| formula | case | functional | remark | result |
|---|---|---|---|---|
| an adlayer of CO on Si-terminated ZrSi2(021) (axes c < a < b) | 0.92 nm² cell | harmonic free energies on r²SCAN+rVV10//rev-vdW-DF2 | not checked against measurements; rough, and ignores reactions | thermodynamic equilibrium coverage (T = 200 °C, p = 10 Pa CO) 0.0 per nm²; thermodynamic equilibrium coverage (T = 300 °C, p = 10 Pa CO) 0.0 per nm²; thermodynamic equilibrium coverage (T = 400 °C, p = 10 Pa CO) 0.0 per nm² |
| atomic zinc adsorbed as a layer on Co(0001) | cell cross-section 0.85 nm^2 | harmonic free energies on r²SCAN+rVV10//rev-vdW-DF2 | not checked against measurements; rough, and ignores reactions; a lower bound, as no denser layer was counted | equilibrium coverage (200 °C, under 10 Pa of Zn) 18.8 per nm²; equilibrium coverage (300 °C, under 10 Pa of Zn) 18.8 per nm²; equilibrium coverage (400 °C, under 10 Pa of Zn) 18.8 per nm² |
| atomic oxygen adsorbed as a layer on Rh(111) | cell cross-section 1.01 nm^2 | harmonic free energies on r²SCAN+rVV10//rev-vdW-DF2 | rough, and ignores reactions | thermodynamic equilibrium coverage (T = 300 °C, p = 10 Pa O2) 13.9 per nm²; thermodynamic equilibrium coverage (T = 400 °C, p = 10 Pa O2) 11.9 per nm² |
| NH3-covered Al-terminated γ-TiAl(110) | cell cross-section 1.37 nm^2 | harmonic free energies on RPBE//rev-vdW-DF2 | not checked against measurements; rough, and ignores reactions | thermodynamic equilibrium coverage (T = 200 °C, p = 10 Pa NH3) 0.0 per nm²; thermodynamic equilibrium coverage (T = 300 °C, p = 10 Pa NH3) 0.0 per nm²; thermodynamic equilibrium coverage (T = 400 °C, p = 10 Pa NH3) 0.0 per nm² |